Crystal  Space group  Case  Theory  Remark  Result
Na4TlCl4Br(11-20) slab  No. 166  4.1 Å film  PBE  -  IP 6.32 eV
ε-InSe  -  two-dimensional crystal, 1 layer  LDA  doubtful  hole eff. mass (directional harmonic avg.) 3.304 m₀
Al3InP2As2  No. 1  -  HSE06  -  calculated electronic band gap 2.15 eV
CdHgS2(11-20) slab  No. 160  8.4 Å film  PBE  -  calculated lowest direct bandgap 1.136 eV
SrCdF4  No. 166  S_F (4-fold site), 1 in 16  PBEsol  -  average of the 4 shortest interatomic distances from the doping site 2.703 Å; change in average atomic volume 11.16 %
Al2AsSb  No. 1  -  LAK  -  calculated largest spacing between adjacent energy levels near the Fermi level 1.360 eV; calculated energy gap between occupied and unoccupied states 1.360 eV
Si6Ge5C  P1  -  PBEsol  -  density 3.931 g cm⁻³; average distance from each atom to its closest neighbor 2.190 Å; lattice parameter a 6.536 Å; b-axis lattice constant 6.537 Å; c-axis lattice parameter 6.551 Å; Ge–neighbour distance averaged over the 4 closest atoms 2.393 Å
TiMoSi2  -  film, in (100) orientation,, about 8 Å thick (on the ordered crystal's own axes)  PBE  -  lattice parameter a 4.854 Å; b-axis lattice constant 6.064 Å; average distance from each atom to its closest neighbor 2.449 Å; thickness d from the bottommost to the topmost atom 6.016 Å
Ca2CdGe  Fmmm  -  PBE  -  bulk modulus 39 GPa
AlGaO3  R-3  -  PBEsol  -  ΔH_f -2.55 eV/atom
Cd4TeS3  No. 215  -  RPBE+D3  -  volume 27.7 Å^3/atom
In2GaSb3  No. 8  Se_Sb (next to 2 Ga and 2 In), 1 in 15  r2SCAN  -  lattice parameter a 7.834 Å; b-axis lattice constant 13.59 Å; c-axis lattice parameter 4.550 Å; average of the 4 shortest interatomic distances from the doping site 2.738 Å; change in average atomic volume 0.207 %
LiMnAs  P4/nmm  neutral Mn-on-As antisite, 24-atom cell, from the pure elements  PET-OMat-S (machine-learned potential)  -  defect formation energy 3.18 eV
vacancy-ordered double perovskite Cs2PtBr6(110) slab  -  7.5 Å film  r2SCAN  -  average distance from each atom to its closest neighbor 2.757 Å; film thickness t from the outermost nuclear positions 7.163 Å; shortest interatomic distance d_min 2.480 Å
InGa2N3  No. 36  -  PBE+D3  doubtful: it includes the strain energy of another functional's geometry  ΔH_f -0.29 eV/atom
LaNbO4(001) slab  No. 88  8.8 Å film  PBEsol  -  IP 6.87 eV
Sc2AlInN4  No. 8  -  MACE-MPA-0 (machine-learned potential)  -  volume 11.1 Å^3/atom
HfMoN2  No. 187  -  PBEsol  -  bulk modulus 316 GPa
Cd3Mg3Zn2S5Se3  Cm  -  PBE  -  CBM effective mass 0.17 m₀
AgAlSeTe  No. 9  -  PET-OMat-S (machine-learned potential)  -  G_H 16.64 GPa; E_Hill 44.56 GPa
Nb2CN  R-3m  neutral B interstitial, 28-atom cell, from the pure elements  PBEsol  -  defect formation energy 3.30 eV
CaF2-type CoSi2(110) slab  -  3.8 Å film  PBE  doubtful: it includes the strain energy of another functional's geometry  surface formation energy 1.65 J/m2
ThCr2Si2-type LaCo2P2(101) slab  -  7.1 Å film  PBEsol  -  average distance from each atom to its closest neighbor 2.308 Å; film thickness t from the outermost nuclear positions 5.956 Å; shortest interatomic distance d_min 2.110 Å
Ta2TiC3(10-10) slab  No. 164  5.4 Å film  PBEsol  -  surface formation energy 4.19 J/m2
CaCdF4(100) slab  No. 12  12.5 Å film  PBEsol  -  IP 8.05 eV
KNa3Te2  No. 115  -  HSEsol  -  calculated electronic band gap 2.65 eV
Pt2GaSb(100) slab  No. 31  3.8 Å film  PBE  -  electronic DOS in a window of about ±0.2 eV centered on the Fermi energy 0.581 states/eV per atom
Sn4SiGe3O16  No. 44  -  PBE  doubtful: the cell and its end members may not have kept one structure  alloy formation enthalpy from the Immm parent compounds SnGeO4 and SnSiO4 4.447 meV atom⁻¹
Ti3ZrS8  No. 10  -  PBE+D3(BJ)  -  volume 18.9 Å^3/atom
WMo3SeTe7  No. 6  two-dimensional crystal, 1 layer  PBE+D3(BJ)  -  electronic DOS in a window of about ±0.2 eV centered on the Fermi energy 0.286 states/eV per atom
Ti4In2CN  P-3m1  neutral In vacancy, 32-atom cell  PBEsol  -  electronic DOS in a window of about ±0.4 eV centered on the Fermi energy 0.528 states/eV per atom
WMoC(010) slab  No. 33  6.1 Å film  optB88-vdW  -  work function 4.44 eV